DFT results

Task: estimate the r²SCAN result for a Ga atom (with a share of the trapped electrons; neighbours O at 1.86, 1.88 and 2.03 Å; nearest metal Zn at 2.42 Å; 1.43 Å from the defect) at an O vacancy (charge 0; the missing O was bonded to 1 Ga and 2 Zn; nearest metals Ga at 1.4 Å, Zn at 1.8 Å, Ga at 2.9 Å, Zn at 3.1 Å and Ga at 3.8 Å) in InGaZnO4 in a low-density amorphous state at 5.53 g/cm³ (remark: such values missed their lab check; a learned potential made the glass).
Answer: quadrupole coupling C_Q of ⁷¹Ga -26.9 MHz and field-gradient asymmetry η 0.85